RPA@r2SCAN gives Fe4Si3Ge [Im-3m, cubic] an alloy formation enthalpy from the Pm-3m parent compounds FeSi and FeGe of 28.34 meV per atom.